ordered Mg₀.₂₅Zn₀.₇₅O in Cmcm, (100) facet, 7.8-Å-thick slab / DFT (LDA) / work function φ 6.10 eV
Ir₈Co in I4/mmm, (100) facet, 4.0-Å-thick slab / DFT-HSE06 / work function φ 4.79 eV
ScAl₂ in P6₃/mmc, (101̄0) facet, 4.6-Å-thick slab / DFT (LDA) / work function φ 3.83 eV
La₆PtZn₅ in Cmmm, (010) facet, 7.8-Å-thick slab / DFT-r2SCAN / work function φ 3.14 eV